[r²SCAN+rVV10 with HSE06 band edges] Li2Se(111) [Fm-3m]/Bi2Se3(0001) [R-3m]: valence band step from the substrate to the film = 0.77 eV
[r²SCAN+rVV10 with HSE06 band edges] Ag(001) in contact with ZrO2(100) (polar orthorhombic hafnia structure): φ_Bn = 1.24 eV